Relaxed structures from a DFT study of Zn on Hf's site near the interface of amorphous HfO2 on amorphous InGaZnO4

They can include metastable forms and reference structures, such as a clean host or a free molecule. Learned potentials proposed many of the starting structures, and made any amorphous part.

A periodic cell (Ga20Hf39In20O160Zn21, charge -1, net moment 1 μB), relaxed in HSE06:
260
Lattice="11 0 0 0 11 0 0 0 26.3517" pbc="T T T"
O 7.877 1.065 0.058
O 6.043 8.45 0.127
In 1.681 9.34 0.184
O 4.368 5.736 0.424
O 5.141 0.127 0.494
Ga 0.854 4.342 0.707
O 3.412 8.299 0.655
In 9.534 2.163 0.897
O 10.398 5.632 0.876
Zn 5.177 2.046 0.999
O 0.168 7.984 1.147
O 7.67 9.806 1.525
O 7.18 5.434 1.629
Zn 6.95 7.489 1.575
In 9.704 9.513 1.835
In 4.82 9.579 1.8
In 1.837 1.048 1.876
O 0.75 10.278 1.875
O 0.764 2.881 2.012
O 1.841 5.388 1.965
Zn 7.241 0.615 2.053
O 3.598 2.16 2.21
Ga 8.994 5.532 2.185
In 3.61 6.631 2.162
O 8.737 7.441 2.337
O 6.558 2.444 2.373
Ga 0.64 6.774 2.466
O 9.218 3.706 2.613
O 9.189 0.971 2.717
Zn 6.148 4.255 2.814
O 5.327 7.754 2.772
O 3.204 10.457 2.831
Zn 2.912 3.799 2.891
O 1.978 7.823 3.132
O 5.849 10.856 3.402
O 4.489 4.911 3.462
O 10.455 5.942 3.638
Ga 1.649 9.624 3.554
Zn 4.22 0.948 3.696
Zn 8.123 2.478 3.8
In 0.075 3.866 3.792
O 10.227 9.303 3.921
O 1.196 0.605 4.102
O 7.627 5.967 4.536
In 9.07 7.598 4.511
In 10.164 0.37 4.583
O 1.97 4.031 4.591
In 5.761 7.143 4.719
Ga 6.82 10.358 4.852
O 3.666 6.832 4.981
O 7.228 8.618 5.005
O 6.809 3.215 5.086
O 10.199 2.652 5.198
O 8.17 0.604 5.283
O 3.731 1.701 5.406
O 2.04 9.429 5.426
In 3.614 4.827 5.547
Ga 7.241 4.789 5.893
In 2.001 0.613 6.077
Zn 5.435 2.127 6.065
Ga 2.978 8.024 6.141
O 5.952 0.067 6.34
O 5.617 5.582 6.315
O 9.884 7.496 6.46
O 10.943 10.74 6.5
Zn 0.353 8.793 6.739
O 4.712 8.469 6.761
Ga 10.623 3.046 6.94
Ga 7.727 0.956 7.095
O 0.047 4.758 7.444
O 8.307 4.891 7.406
O 1.781 7.433 7.387
Ga 4.85 10.141 7.485
O 0.986 1.917 7.601
O 3.265 4.509 7.572
Ga 9.737 6.088 7.583
O 6.457 2.215 7.73
Zn 5.54 6.955 7.717
O 3.11 10.716 7.705
O 9.184 2.163 7.772
Zn 1.721 5.613 8.084
O 8.436 10.599 8.122
In 10.383 0.382 8.433
O 7.165 7.282 8.697
O 0.572 9.533 8.846
In 7.789 3.448 8.924
O 5.72 10.397 9.058
Zn 2.023 2.263 9.153
Ga 4.188 4.535 9.249
O 4.495 6.433 9.26
O 10.22 6.663 9.332
In 7.535 9.187 9.28
Ga 2.349 9.995 9.253
Zn 5.499 1.387 9.451
O 3.925 2.687 9.549
O 6.095 4.48 9.993
O 3.603 8.902 10.015
O 2.383 5.397 10.11
Ga 10.879 8.319 10.064
O 2.144 0.469 10.278
O 7.169 1.96 10.301
O 10.089 0.908 10.398
In 6.31 6.591 10.547
Ga 3.141 7.131 10.542
O 8.986 3.96 10.617
O 9.258 9.009 10.607
Ga 9.604 5.684 10.786
O 1.35 2.757 10.94
O 1.369 7.887 11.068
O 6.46 8.763 11.09
Ga 4.898 9.839 11.093
O 5.02 0.666 11.298
In 8.329 0.679 11.374
Zn 0.643 0.618 11.553
In 3.375 1.849 11.561
Ga 1.693 4.41 11.63
O 8.158 6.432 11.618
Zn 6.784 3.365 11.697
O 10.985 5.207 11.901
O 4.531 6.729 11.867
O 3.476 3.917 12.154
In 9.863 3.248 12.477
In 8.581 8.45 12.545
O 0.287 9.951 12.559
O 4.234 9.419 12.784
O 7.944 2.176 12.898
Ga 4.456 5.222 12.887
Ga 1.046 8.324 12.952
O 8.065 10.508 13.007
O 6.178 4.531 13.142
O 10.785 1.573 13.188
O 2.641 1.031 13.314
O 2.005 6.703 13.443
O 10.383 7.488 13.356
Zn 5.534 8.283 13.498
O 1.162 3.924 13.59
Zn 7.751 5.8 13.714
O 7.233 7.643 13.841
O 9.395 4.617 13.99
Zn 10.308 10.732 13.96
Hf 0.229 5.734 14.13
Zn 3.269 10.335 14.139
Hf 1.44 2.131 14.466
Hf 7.436 0.974 14.627
O 4.265 5.527 14.712
O 1.853 8.864 14.728
O 5.667 2.263 15.081
Hf 2.997 7.154 15.257
O 4.731 8.218 15.333
Hf 5.671 4.242 15.408
O 8.984 10.895 15.373
O 0.684 0.327 15.504
O 8.45 2.36 15.718
O 7.354 5.184 15.654
O 6.108 10.829 15.72
O 2.889 2.629 15.841
O 1.659 5.679 15.819
O 0.107 2.8 15.933
O 10.217 6.011 15.916
O 3.352 10.756 16.042
Hf 9.198 4.274 16.197
Hf 4.536 1.265 16.528
Hf 10.017 1.161 16.572
Hf 1.329 9.744 16.714
Hf 5.887 9.028 16.777
O 7.551 8.016 16.947
O 2.428 7.867 17.121
O 10.831 8.257 17.129
O 5.399 4.281 17.339
Hf 1.775 3.352 17.481
Hf 0.62 6.411 17.452
O 10.894 4.339 17.664
O 10.512 10.601 17.791
O 5.125 7.406 17.906
O 5.866 1.469 18.036
O 8.319 4.626 17.95
Hf 6.775 6.104 18.181
Hf 9.075 8.74 18.156
O 9.344 1.954 18.298
O 3.485 2.283 18.253
O 2.28 10.265 18.344
O 5.136 9.918 18.503
O 7.98 10.381 18.536
O 1.046 1.974 18.642
O 2.116 5.143 18.552
Hf 3.587 8.495 18.999
Hf 5.228 3.21 19.162
O 8.124 7.201 19.25
Hf 9.849 3.732 19.313
O 10.602 6.171 19.318
Hf 9.714 0.372 19.645
Hf 6.337 0.262 19.734
Hf 2.569 0.849 19.687
O 5.856 5.278 19.706
O 1.711 7.754 19.654
O 10.042 9.022 19.949
O 6.851 2.498 20.169
O 4.567 1.265 20.357
Hf 1.385 5.757 20.381
O 8.642 4.749 20.509
O 0.569 0.152 20.607
O 4.292 7.597 20.642
O 3.014 9.915 20.595
O 9.754 2.15 20.737
O 0.41 4.045 20.715
O 4.192 3.821 20.798
O 8.127 0.148 20.899
Hf 9.28 6.658 20.927
Hf 0.903 9.111 20.992
O 2.277 2.004 21.38
O 5.992 9.943 21.451
Hf 4.658 5.728 21.608
Hf 7.506 3.583 21.741
O 0.177 7.076 21.74
Hf 0.385 2.197 21.921
O 8.072 7.911 21.934
O 2.559 5.931 21.965
Hf 4.121 2.327 22.335
O 6.513 5.25 22.287
Hf 4.176 9.217 22.269
Hf 7.82 9.854 22.444
O 2.125 8.665 22.57
O 10.12 9.598 22.576
O 4.032 0.22 22.838
O 8.95 5.622 22.807
O 6.161 2.424 22.872
O 5.09 7.395 23.072
O 8.714 2.907 23.198
O 4.157 4.276 23.213
O 0.535 0.845 23.467
O 0.409 3.409 23.519
Hf 1.533 6.967 23.5
Hf 7.278 6.747 23.566
O 8.427 0.176 23.97
O 7.199 8.775 24.127
O 3.249 2.104 24.297
Hf 9.693 4.415 24.32
Hf 7.344 1.952 24.534
O 3.966 9.262 24.491
O 6.092 0.313 24.601
O 0.097 5.956 24.552
Zn 10.264 10.659 24.555
O 2.995 6.312 24.679
Hf 4.109 0.236 24.875
O 5.926 5.898 24.894
O 0.774 8.384 24.923
Hf 1.155 2.028 25.007
Hf 3.953 4.36 25.177
O 8.539 6.36 25.194
Hf 4.593 7.435 25.316
O 8.215 3.59 25.549
O 5.516 3.125 25.77
Hf 10.209 7.297 25.819
Hf 7.326 10.031 25.787
O 10.712 3.37 25.919
O 9.324 9.228 25.898
O 2.237 3.676 26.011
O 2.375 0.364 26.116
O 10.831 0.874 26.1
Zn 6.813 4.767 26.203

A periodic cell (Ga20Hf39In20O160Zn21, charge -2), relaxed in HSE06:
260
Lattice="11 0 0 0 11 0 0 0 26.3517" pbc="T T T"
O 8.071 1.125 0.014
O 6.1 8.513 0.068
In 1.693 9.349 0.186
O 0.235 1.126 0.287
O 4.367 5.831 0.409
O 5.134 0.219 0.532
O 3.449 8.355 0.641
Ga 0.806 4.376 0.725
O 10.356 5.641 0.886
Zn 5.03 2.097 1.048
In 9.606 2.22 1.035
O 0.218 7.951 1.124
Zn 6.942 7.497 1.503
O 7.73 9.867 1.472
O 7.178 5.459 1.553
In 4.847 9.627 1.779
Zn 7.214 0.667 1.948
In 1.673 1.093 1.896
O 1.848 5.457 1.929
In 9.727 9.47 1.852
O 0.776 10.193 1.953
In 3.608 6.681 2.143
O 3.46 2.165 2.244
O 0.747 3.064 2.15
Ga 8.965 5.57 2.189
O 8.707 7.467 2.336
O 6.49 2.466 2.384
Ga 0.661 6.8 2.492
Zn 6.061 4.303 2.64
O 9.158 3.766 2.672
O 5.351 7.78 2.739
O 9.131 1.051 2.798
O 3.235 10.463 2.847
Zn 2.805 3.841 2.902
O 2.005 7.827 3.174
O 4.46 4.93 3.429
O 5.869 10.894 3.39
Ga 1.72 9.635 3.566
Zn 4.194 0.969 3.687
O 10.446 6.015 3.661
Zn 8.025 2.502 3.789
In 0.016 3.962 3.897
O 10.134 9.329 3.954
O 1.171 0.628 4.109
O 7.629 5.968 4.533
In 9.037 7.623 4.535
In 10.137 0.392 4.604
O 1.943 4.129 4.645
In 5.765 7.138 4.682
Ga 6.807 10.377 4.85
O 3.692 6.859 4.993
O 7.189 8.627 5.029
O 6.816 3.182 5.167
O 8.163 0.584 5.338
O 10.201 2.674 5.255
O 3.708 1.723 5.41
O 2.045 9.452 5.442
In 3.631 4.847 5.546
Ga 7.239 4.787 5.891
In 1.985 0.638 6.084
Zn 5.41 2.122 6.091
Ga 2.981 8.039 6.151
O 5.923 0.074 6.346
O 5.62 5.591 6.31
O 9.864 7.511 6.485
O 10.942 10.75 6.516
Zn 0.343 8.802 6.744
O 4.689 8.481 6.811
Ga 10.609 3.061 6.99
Ga 7.708 0.963 7.12
O 8.298 4.899 7.414
O 1.767 7.439 7.377
O 0.032 4.776 7.483
Ga 4.833 10.157 7.503
O 0.974 1.927 7.632
O 3.273 4.528 7.579
Ga 9.717 6.105 7.609
Zn 5.54 6.96 7.714
O 3.096 10.746 7.722
O 6.433 2.207 7.766
O 9.168 2.17 7.808
Zn 1.721 5.621 8.078
O 8.422 10.611 8.155
In 10.374 0.387 8.445
O 7.169 7.279 8.698
In 7.774 3.457 8.935
O 0.565 9.538 8.861
O 5.709 10.402 9.077
Zn 2.019 2.268 9.173
Ga 4.181 4.547 9.259
O 4.498 6.444 9.268
In 7.525 9.184 9.289
Ga 2.34 10.007 9.261
O 10.21 6.678 9.352
Zn 5.494 1.398 9.469
O 3.917 2.699 9.564
O 6.088 4.485 10.001
O 3.592 8.909 10.017
O 2.387 5.403 10.12
Ga 10.871 8.331 10.084
O 2.143 0.475 10.295
O 7.167 1.967 10.318
O 10.092 0.913 10.41
Ga 3.142 7.137 10.55
O 8.981 3.964 10.626
In 6.31 6.591 10.552
O 9.247 9.019 10.619
Ga 9.6 5.687 10.8
O 1.344 2.769 10.954
O 1.367 7.886 11.075
O 6.446 8.755 11.089
Ga 4.895 9.849 11.087
O 5.016 0.676 11.309
In 8.331 0.677 11.378
Zn 0.644 0.616 11.566
In 3.372 1.857 11.575
Ga 1.693 4.421 11.645
O 8.153 6.438 11.624
Zn 6.794 3.365 11.712
O 10.983 5.212 11.908
O 4.53 6.73 11.878
O 3.473 3.921 12.17
In 9.872 3.244 12.484
O 0.271 9.935 12.546
In 8.578 8.451 12.559
O 4.229 9.424 12.774
O 7.954 2.173 12.901
Ga 4.459 5.223 12.898
Ga 1.047 8.316 12.958
O 8.015 10.5 12.994
O 6.18 4.529 13.148
O 10.788 1.563 13.189
O 2.632 1.022 13.314
O 2.002 6.688 13.438
O 10.379 7.487 13.368
Zn 5.526 8.279 13.481
O 1.152 3.919 13.595
Zn 7.749 5.798 13.741
O 7.223 7.636 13.839
O 9.388 4.614 13.992
Zn 10.338 10.718 13.971
Hf 0.222 5.731 14.144
Zn 3.277 10.331 14.144
Hf 1.444 2.128 14.476
Hf 7.427 0.953 14.618
O 4.264 5.514 14.722
O 1.857 8.858 14.713
O 5.66 2.245 15.076
Hf 2.995 7.15 15.255
O 4.722 8.213 15.309
O 8.983 10.867 15.349
Hf 5.667 4.221 15.414
O 0.692 0.315 15.49
O 8.44 2.337 15.704
O 7.346 5.175 15.675
O 6.104 10.818 15.715
O 2.893 2.615 15.846
O 1.656 5.68 15.812
O 0.088 2.777 15.915
O 10.211 5.995 15.927
O 3.354 10.743 16.045
Hf 9.211 4.246 16.206
Hf 10.009 1.142 16.548
Hf 4.552 1.245 16.548
Hf 1.346 9.741 16.724
Hf 5.873 9.009 16.772
O 7.548 8.022 16.892
O 2.438 7.867 17.116
O 10.847 8.243 17.103
O 5.388 4.242 17.336
Hf 1.803 3.333 17.5
Hf 0.637 6.402 17.462
O 10.927 4.317 17.639
O 10.536 10.59 17.764
O 8.335 4.581 17.945
O 5.139 7.385 17.892
O 5.886 1.457 18.042
Hf 9.07 8.73 18.095
Hf 6.783 6.073 18.15
O 9.368 1.946 18.269
O 3.499 2.254 18.264
O 2.285 10.272 18.352
O 2.145 5.122 18.543
O 5.147 9.909 18.488
O 7.997 10.378 18.513
O 1.058 1.98 18.673
Hf 3.578 8.498 19.025
Hf 5.25 3.182 19.179
O 8.169 7.154 19.161
Hf 9.913 3.714 19.308
O 10.633 6.103 19.303
Hf 9.755 0.368 19.616
Hf 2.589 0.829 19.733
O 5.879 5.255 19.688
O 1.708 7.737 19.66
Hf 6.367 0.225 19.754
O 10.027 8.96 19.881
O 6.883 2.491 20.183
O 4.599 1.281 20.371
Hf 1.423 5.735 20.39
O 8.678 4.723 20.483
O 0.6 0.117 20.6
O 4.317 7.575 20.63
O 3.11 9.925 20.581
O 9.828 2.125 20.687
O 4.196 3.812 20.804
O 0.448 4.02 20.753
O 8.181 0.138 20.877
Hf 9.295 6.627 20.89
Hf 0.792 9.088 21.041
O 6.061 9.912 21.404
O 2.282 1.955 21.462
Hf 4.698 5.719 21.605
Hf 7.572 3.559 21.74
O 0.205 6.968 21.719
O 7.944 7.775 21.807
Hf 0.374 2.192 21.993
O 2.603 5.927 21.97
Hf 4.267 9.231 22.235
O 6.536 5.194 22.278
Hf 4.167 2.339 22.358
O 10.144 9.431 22.396
Hf 8.069 9.73 22.355
O 2.14 8.678 22.543
O 4.136 0.251 22.838
O 8.975 5.589 22.782
O 6.261 2.408 22.902
O 5.139 7.388 23.044
O 8.94 2.81 23.058
O 4.195 4.274 23.23
Hf 7.296 6.716 23.536
Hf 1.564 6.985 23.454
O 0.493 0.858 23.622
O 0.531 3.424 23.555
O 8.585 0.059 23.952
O 7.355 8.744 24.068
Zn 10.531 10.211 24.139
O 3.305 2.116 24.344
Hf 9.767 4.398 24.255
Hf 7.58 1.828 24.416
O 4.067 9.277 24.434
O 0.145 5.977 24.555
O 6.22 0.32 24.66
O 3.004 6.376 24.668
Hf 4.203 0.238 24.873
O 5.938 5.931 24.885
O 0.738 8.488 24.855
Hf 1.252 2.017 25.093
Hf 3.923 4.417 25.198
O 8.566 6.389 25.175
O 8.136 3.639 25.263
Hf 4.631 7.467 25.299
Hf 7.494 10.011 25.718
Hf 10.223 7.275 25.806
O 10.646 3.399 25.916
O 9.436 9.231 25.908
O 2.437 0.251 25.98
O 5.394 3.279 25.959
O 2.212 3.72 26.048
Zn 6.817 4.727 26.135

A periodic cell (Ga20Hf39In20O160Zn21, charge -2), relaxed in HSE06:
260
Lattice="11 0 0 0 11 0 0 0 26.3517" pbc="T T T"
O 7.944 1.082 0.067
O 6.049 8.484 0.098
In 1.643 9.39 0.162
O 4.318 5.804 0.431
O 5.118 0.197 0.55
Ga 0.793 4.308 0.713
O 3.392 8.363 0.654
In 9.682 1.972 0.916
O 10.37 5.6 0.886
Zn 5.124 2.09 1.046
O 0.196 7.951 1.157
Zn 6.942 7.497 1.54
O 7.656 9.817 1.535
O 7.176 5.441 1.591
In 9.687 9.45 1.847
In 4.83 9.602 1.791
In 1.879 1.031 1.907
O 0.733 10.283 1.888
Zn 7.211 0.636 2.007
O 0.683 2.807 1.993
O 1.809 5.348 1.986
In 3.574 6.682 2.145
Ga 8.974 5.517 2.202
O 3.576 2.189 2.288
O 6.52 2.446 2.431
O 8.716 7.426 2.355
Ga 0.636 6.758 2.489
O 9.179 0.961 2.742
O 9.203 3.726 2.691
Zn 6.122 4.282 2.741
O 5.321 7.763 2.755
Zn 2.919 3.853 2.905
O 3.208 10.456 2.861
O 1.978 7.811 3.155
O 5.85 10.856 3.417
O 4.505 4.945 3.476
Ga 1.644 9.618 3.564
Zn 4.236 0.947 3.734
O 10.456 5.953 3.668
Zn 8.088 2.485 3.787
In 0.06 3.856 3.8
O 10.225 9.285 3.934
O 1.196 0.588 4.119
O 7.619 5.94 4.534
In 9.061 7.581 4.526
In 10.162 0.361 4.592
O 1.959 4.037 4.6
In 5.751 7.104 4.686
Ga 6.819 10.338 4.857
O 3.662 6.828 5.008
O 7.208 8.59 5.011
O 10.236 2.622 5.222
O 6.839 3.165 5.161
O 8.177 0.567 5.301
O 3.724 1.702 5.44
O 2.033 9.417 5.441
In 3.608 4.822 5.564
Ga 7.24 4.771 5.9
In 1.993 0.604 6.092
Zn 5.431 2.115 6.095
Ga 2.979 8.022 6.166
O 5.951 0.055 6.348
O 5.615 5.566 6.321
O 9.876 7.493 6.475
O 10.941 10.731 6.514
Zn 0.35 8.786 6.745
O 4.702 8.467 6.79
Ga 10.629 3.039 6.957
Ga 7.728 0.95 7.098
O 8.304 4.891 7.417
O 1.774 7.428 7.405
O 0.044 4.753 7.464
Ga 4.849 10.139 7.5
O 0.986 1.907 7.624
O 3.257 4.5 7.585
Ga 9.734 6.084 7.597
Zn 5.55 6.95 7.711
O 3.108 10.715 7.719
O 6.455 2.193 7.761
O 9.182 2.16 7.781
Zn 1.717 5.61 8.104
O 8.436 10.598 8.137
In 10.382 0.38 8.444
O 7.171 7.278 8.7
In 7.791 3.443 8.932
O 0.574 9.537 8.859
O 5.722 10.393 9.071
Zn 2.035 2.262 9.161
Ga 4.193 4.536 9.257
O 4.497 6.433 9.256
O 10.224 6.668 9.339
In 7.536 9.182 9.288
Ga 2.35 9.995 9.268
Zn 5.507 1.383 9.464
O 3.932 2.687 9.559
O 6.097 4.481 9.991
O 3.608 8.903 10.023
O 2.386 5.398 10.116
Ga 10.88 8.322 10.075
O 2.154 0.47 10.291
O 7.173 1.964 10.319
O 10.09 0.913 10.407
Ga 3.145 7.131 10.544
O 9 3.96 10.613
In 6.311 6.589 10.552
O 9.259 9.012 10.615
Ga 9.608 5.685 10.792
O 1.356 2.76 10.943
O 1.376 7.892 11.07
O 6.461 8.756 11.092
Ga 4.904 9.837 11.103
O 5.026 0.666 11.307
In 8.334 0.676 11.386
Zn 0.65 0.633 11.56
In 3.383 1.853 11.572
Ga 1.699 4.411 11.639
O 8.161 6.433 11.617
Zn 6.779 3.358 11.709
O 10.994 5.214 11.899
O 4.53 6.73 11.862
O 3.486 3.922 12.152
In 9.87 3.247 12.478
In 8.586 8.456 12.557
O 0.289 9.957 12.552
O 4.243 9.425 12.795
O 7.956 2.179 12.901
Ga 4.453 5.233 12.896
Ga 1.057 8.335 12.957
O 8.028 10.504 13.005
O 6.173 4.533 13.133
O 10.807 1.583 13.19
O 2.653 1.039 13.323
O 2.014 6.717 13.444
O 10.391 7.498 13.35
Zn 5.545 8.303 13.526
O 1.182 3.937 13.586
Zn 7.75 5.794 13.705
O 7.236 7.638 13.837
O 9.405 4.623 13.976
Zn 10.358 10.741 13.979
Hf 0.235 5.742 14.129
Zn 3.287 10.347 14.158
Hf 1.464 2.151 14.482
Hf 7.441 0.971 14.632
O 4.267 5.543 14.717
O 1.857 8.881 14.729
O 5.674 2.271 15.091
Hf 2.993 7.174 15.271
O 4.723 8.236 15.34
Hf 5.665 4.249 15.419
O 9.006 10.902 15.357
O 0.707 0.343 15.501
O 7.356 5.179 15.624
O 8.458 2.364 15.706
O 6.12 10.84 15.73
O 1.657 5.695 15.812
O 2.907 2.655 15.851
O 0.113 2.816 15.918
O 10.211 6.026 15.9
O 3.373 10.771 16.054
Hf 9.199 4.283 16.188
Hf 10.029 1.179 16.56
Hf 4.56 1.278 16.559
Hf 1.332 9.762 16.738
Hf 5.863 9.046 16.808
O 7.534 8.047 16.937
O 2.407 7.885 17.132
O 10.819 8.279 17.117
O 5.412 4.296 17.347
Hf 0.607 6.432 17.445
Hf 1.799 3.382 17.498
O 10.905 4.358 17.644
O 10.533 10.625 17.779
O 8.318 4.641 17.925
O 5.114 7.424 17.919
O 5.888 1.487 18.056
Hf 9.062 8.758 18.146
Hf 6.757 6.125 18.186
O 9.351 1.977 18.271
O 3.505 2.303 18.269
O 2.296 10.3 18.347
O 2.116 5.187 18.546
O 5.139 9.943 18.52
O 7.987 10.408 18.535
O 1.058 2.012 18.646
Hf 3.548 8.54 19.059
Hf 5.264 3.215 19.189
O 8.134 7.208 19.221
Hf 9.867 3.746 19.293
O 10.597 6.2 19.29
Hf 9.735 0.4 19.633
Hf 2.599 0.861 19.713
O 5.858 5.306 19.711
O 1.68 7.824 19.717
Hf 6.359 0.247 19.788
O 9.998 9.06 19.942
O 6.885 2.531 20.207
O 4.607 1.305 20.379
Hf 1.39 5.829 20.381
O 8.628 4.75 20.461
O 0.602 0.181 20.581
O 3.107 9.975 20.605
O 9.801 2.173 20.695
O 0.412 4.097 20.705
O 4.293 7.609 20.66
O 4.218 3.841 20.814
O 8.171 0.166 20.91
Hf 9.268 6.625 20.911
Hf 0.747 9.174 21.138
O 2.312 2.052 21.378
O 6.05 9.933 21.436
Hf 4.661 5.743 21.618
Hf 7.561 3.607 21.779
O 0.153 7.017 21.751
Hf 0.415 2.266 21.907
O 7.989 7.803 21.878
O 2.563 5.942 21.971
O 6.496 5.239 22.301
Hf 4.241 9.264 22.261
Hf 4.159 2.356 22.354
Hf 8.078 9.769 22.403
O 10.159 9.557 22.525
O 2.13 8.686 22.574
O 8.917 5.525 22.779
O 4.098 0.268 22.858
O 6.219 2.448 22.915
O 8.849 2.817 23.129
O 5.1 7.421 23.092
O 4.159 4.295 23.232
O 0.689 0.892 23.404
O 0.461 3.439 23.532
Hf 1.526 6.988 23.481
Hf 7.266 6.736 23.568
O 8.496 0.113 24.001
O 7.306 8.768 24.094
O 3.285 2.134 24.329
Hf 9.708 4.402 24.297
Zn 10.434 10.564 24.27
Hf 7.474 1.876 24.472
O 3.988 9.309 24.493
O 0.108 5.95 24.556
O 6.139 0.33 24.663
O 2.976 6.353 24.678
Hf 4.158 0.271 24.902
O 5.907 5.938 24.917
O 0.738 8.423 24.911
Hf 1.189 2.015 24.99
Hf 3.905 4.397 25.195
O 8.558 6.349 25.165
Hf 4.576 7.47 25.309
O 8.132 3.625 25.369
Hf 10.212 7.274 25.826
Hf 7.411 10.005 25.761
O 5.413 3.237 25.909
O 10.657 3.294 25.924
O 10.879 0.746 25.969
O 2.19 3.696 26.022
O 9.308 9.14 25.986
O 2.416 0.399 26.151
Zn 6.792 4.743 26.172
